* Si(111) with a monolayer of hydrogen (one H bound to each top Si), reaction Si-H* + ZrCl4 → Si-ZrCl3* + HCl (ligand exchange on a hydrogen-ended surface), simulation cell of area 1.15 nm²: transition-state theory on HSE06-D3(BJ)//r²SCAN+rVV10 with a ωB97M-V cluster correction (remark: not checked against measurements) log_10 k(300 °C) for barrier crossing by the adsorbed reactant (k in s⁻¹) -5.9, log_10 k(400 °C) for barrier crossing by the adsorbed reactant (k in s⁻¹) -3.1
* amorphous SiO₂ with an areal OH density of 4.1 groups/nm², reaction OH* + CF3COOH → O2CCF3* + H2O (surface group's replacement), surface supercell of 1.45 nm²: transition-state theory on ωB97M-V//r²SCAN+rVV10 with a CCSD(T) cluster correction (remark: not checked against measurements; one patch of a glass that a learned potential made) base-10 logarithm of the rate constant (s⁻¹) at 400 °C, with the adsorbed state as the initial state 2.1
* otherwise clean Si₀.₅Ge₀.₅(001)-(2×1) strained to the Si lattice constant (−2.0%), reaction PH2* → PH* + H* (decomposition of an adsorbed fragment; the group's H moves to a surface Si atom that is two bonds from its site, and its P atom bonds to a surface Ge atom that is two bonds from its site) at the two atoms of one dimer (Si-PH2 and Si-H), surface supercell of 2.36 nm²: transition-state theory on HSE06-D3(BJ)//r²SCAN+rVV10 (remark: r2SCAN+rVV10 missed its lab check on barriers; a state with two lone dangling bonds may have a lower, spin-polarized form; one random arrangement of the alloy; the reference surface relaxed to a lower form) common logarithm of the reaction rate constant over the barrier (s⁻¹) at T = 400 °C 5.1, common logarithm of the reaction rate constant over the barrier (s⁻¹) at T = 600 °C 6.8, common logarithm of the reaction rate constant over the barrier (s⁻¹) at T = 800 °C 7.9, common logarithm of the reaction rate constant over the barrier (s⁻¹) at T = 1000 °C 8.7